Computed values

## Zr3Co3Zn2Hg (space group Amm2)
HSE06 results
remark: doubtful: the cell isn't fully relaxed
formation energy per atom: -0.26 eV per atom

## HfTi₃V₂Ta₄C₁₀ (space group #6)
PBEsol results
formation energy per atom: -0.74 eV per atom